tetragonal U2Co2Al [P4/mbm, #127]; DFT (LDA); density of states within about 0.2 eV of the Fermi level 1.676 states/eV per atom
tetragonal MgZrN2 [I41/amd, #141], (1 0 1) slab, d_slab = 12.0 Å; DFT-HSE06; surface energy 1.58 J/m2
tetragonal LaPd6Te2 [I4mm, #107], (1 0 0) slab, d_slab = 4.1 Å; DFT-r2SCAN; computed band gap 0.00 eV
tetragonal FeWO4Cl [P4/nmm, #129]; rVV10 (remark: not the ground state); largest spin moment on one atom 3.807 μB
orthorhombic V5Sn [Cmmm, #65]; DFT-PBEsol; volume 14.1 Å³/atom
AlB2-type ScB2, Ba_Sc, 1 of 8 replaced; vdW-DF3-opt1 (remark: doubtful: it includes the strain energy of another functional's geometry); substitution energy 7.08 eV
monoclinic Sr2Zr3O8 [C2/m, #12], (1 1 0) slab, d_slab = 11.2 Å; DFT (LDA); ionization potential 5.55 eV
rhombohedral MgYSc4Se8 [R3m, #160], S_Se (next to 1 Mg and 3 Sc), 1 of 16 replaced; DFT-r2SCAN; density of states within about 0.4 eV of the Fermi level 0.529 states/eV per atom